Simulation summary

| compound | functional | valence band discontinuity ΔEv (positive if higher in InGaP2) [eV] | conduction band discontinuity ΔEc (positive if higher in InGaP2) [eV] |
|---|---|---|---|
| tetragonal InGaP2(100) [zincblende (110)]/tetragonal AlInP2(100) [zincblende (110)] interface | r2SCAN+rVV10 with HSE06 band edges | 0.292 | -0.115 |